Calculations on AlClF2 on the Al/Rh-terminated (110) surface of RhAl with r2SCAN+rVV10//rev-vdW-DF2 (remark: the same calculation in rev-vdW-DF2 missed its lab check; some starts fell apart, so it may be short-lived) yield an adsorption energy (negative if bound) of -2.29 eV and a formation energy (against Al(s), HCl(g), HF(g) and H2(g)) of -5.87 eV.
With rev-vdW-DF2//r2SCAN+rVV10, we obtain for CF2 on am-SiO2 with a surface Si-CH3 concentration of 4.1×10¹⁴ cm⁻² (coverage 0.69 per nm², intact) (remark: not checked against measurements; one small patch, and a learned potential made the glass; at best metastable, as a reacted form is lower in r2SCAN+rVV10) an adsorption energy (negative if bound) of -0.28 eV.
Calculations on benzotriazole adsorbed on Si(100)-(2×1), with one Cl on each dimer atom (coverage 0.85 per nm², intact) with ωB97M-V//r2SCAN+rVV10 (remark: not checked against measurements) yield an adsorption energy (negative if bound) of -0.47 eV.
With optB88-vdW//rev-vdW-DF2, we obtain for SiBr3CH3 on the (110) surface of tungsten (remark: the same calculation in rev-vdW-DF2 missed its lab check) an adsorption energy (negative if bound) of -0.95 eV and a formation energy (against CH4(g), SiH4(g), HBr(g) and H2(g)) of -3.27 eV.